DFT results

[PBE0@PBE] trigonal bismuth(III) oxide (P-3m1), at p = 4.5 GPa: calculated energy band gap = 2.7 eV [measured: Bi2O3 (α, monoclinic, P21/c) at ambient pressure: band gap 2.8 eV]